Simulation summary

r2SCAN run on PaUTiO6 (P-1, No. 2) finished: ΔHf = -3.62 eV atom⁻¹
r2SCAN run on Ti2MoSi6 (Fddd, No. 70) finished: ΔHf = -0.49 eV atom⁻¹
r2SCAN+D4 run on BiAu2Br5 (I4/m, No. 87) finished: ΔHf = -0.41 eV atom⁻¹
r2SCAN+rVV10 run on PtTe (P-3m1, No. 164) finished: ΔHf = -0.29 eV atom⁻¹
r2SCAN+U run on KMn2F7 (C2/c, No. 15) finished: ΔHf = -2.88 eV atom⁻¹
r2SCAN run on CeMgF6 (P42/m, No. 84) finished: ΔHf = -3.89 eV atom⁻¹
r2SCAN run on NiAs-type MoN finished: ΔHf = -0.48 eV atom⁻¹; vs expt.: MoN (phase not stated): formation enthalpy -70 kJ/mol
PBE run on Nd4O4BrCl3 (P4mm, No. 99) finished: ΔHf = -2.97 eV atom⁻¹
PBE run on MnF2 (P-31m) finished: ΔHf = -2.30 eV atom⁻¹; vs expt.: MnF2 (P42/mnm): formation enthalpy -190 kcal/mol (298 K)
PBE run on CsFe2O3Cl (R3m, No. 160) finished: ΔHf = -1.17 eV atom⁻¹
PBE run on Cu2CdI4 (I-42m) finished: ΔHf = -0.34 eV atom⁻¹
r2SCAN run on LuNbO4 (P4/nbm, No. 125) finished: ΔHf = -3.41 eV atom⁻¹
r2SCAN run on BaCo5Sb3 (Cmcm, No. 63), no spin finished: ΔHf = 0.02 eV atom⁻¹
r2SCAN+rVV10 run on BaTi(BO3)2 (P63/m, No. 176), no spin finished: ΔHf = -3.09 eV atom⁻¹
r2SCAN run on Na2SO4 (Fd-3m, No. 227) finished: ΔHf = -1.87 eV atom⁻¹; vs expt.: Na2SO4 (Fddd): formation enthalpy -1384.5 kJ/mol (298 K)
PBE run on ThHf2O6 (P42/mnm, No. 136) finished: ΔHf = -3.49 eV atom⁻¹
r2SCAN+U run on Li4Co3CrO8 (P3m1, No. 156) finished: ΔHf = -1.85 eV atom⁻¹
PBEsol run on β-Ag2Te (P21/c) finished: ΔHf = -0.04 eV atom⁻¹; vs expt.: formation enthalpy -36 kJ/mol, or -0.124 eV/atom (monoclinic, 298 K)
PBE run on TmNiBeB (P212121) finished: ΔHf = -0.36 eV atom⁻¹
r2SCAN run on KNaSiF6 (Pna21) finished: ΔHf = -3.37 eV atom⁻¹
r2SCAN run on LiLa3MnSb4 (I212121, No. 24) finished: ΔHf = -1.02 eV atom⁻¹
PBE run on DyOs4B4 (P42/n, No. 86) finished: ΔHf = -0.37 eV atom⁻¹
r2SCAN run on Sr2CdPb (Fm-3m, No. 225) finished: ΔHf = -0.59 eV atom⁻¹
r2SCAN+rVV10 run on Li6AlSb3 (Imm2) finished: ΔHf = -0.64 eV atom⁻¹
r2SCAN run on Tl3TaSe4 (P-43m) finished: ΔHf = -0.62 eV atom⁻¹
r2SCAN+rVV10 run on MnFeGe (P-3m1, No. 164) finished: ΔHf = -0.09 eV atom⁻¹
r2SCAN+U run on K3CrO4 (Fmm2, No. 42) finished: ΔHf = -1.96 eV atom⁻¹
PBE run on UAsTe (I4/mmm, No. 139) finished: ΔHf = -0.69 eV atom⁻¹
vdW-DF-cx run on TlCaI2Br (Cmcm, No. 63) finished: ΔHf = -1.37 eV atom⁻¹
r2SCAN+U run on BaCrTeO6 (C2, No. 5) finished: ΔHf = -2.08 eV atom⁻¹
r2SCAN run on Na2IrTeO6 (R3, No. 146) finished: ΔHf = -1.35 eV atom⁻¹
PBE run on BeSiP2 (P-4m2, No. 115) finished: ΔHf = -0.39 eV atom⁻¹